Simulation summary

crystal & system & functional & remark & result \\
\hline
OH-terminated α-cristobalite SiO2(101), 4.9 single SiOH/nm² & reaction O-La(iPrCp)2* + O3 → O-La(iPrCp)(iPrCpO3)* (oxidant's insertion; following O-H* + La(iPrCp)3 → O-La(iPrCp)2* + iPrCpH; the grafted La is bonded to two O and two OH of the surface), 1.63 nm² supercell & rev-vdW-DF2//r2SCAN+rVV10 & not checked against measurements; a barrierless path may exist; a higher saddle may lie on the way; one determinant describes ozone poorly; other bonds change too; the reference surface relaxed to a lower form & activation energy for the back reaction 2.36 eV \\
2×1-reconstructed Si(001) with all other surface sites terminated by H & reaction GeCl3* + H* → GeCl2* + HCl(g) (elimination from an adsorbed fragment; the group's Cl leaves with the other site's H) at the two atoms of one dimer (Si-GeCl3 and Si-H), cell area 2.36 nm² & r2SCAN+rVV10 & not checked against measurements; the path's product lies well above the lowest; the saddle may be that of another motion & reverse barrier from the adsorbed products 0.02 eV \\